At the r²SCAN level, SrCaYBiO6 in P-1 shows an energy separation between the two highest valence bands of 0.01 eV. At the r2SCAN+rVV10 level, triclinic C15H10BrFO3S in #2 shows an energy separation between the two highest valence bands of 0.12 eV.